{"formula": "Mn-substituted wurtzite ZnO (4.17% cation-site substitution)", "case": "fully relaxed, single Zn₄₆Mn₂O₄₈ SQS", "xc": "r2SCAN", "remark": "the same calculation in r2SCAN+rVV10 missed its lab check; the gap is narrow, which makes responses unsure", "optical dielectric constant normal to the c-axis": 4.56, "out-of-plane optical dielectric constant (parallel to c)": 4.60}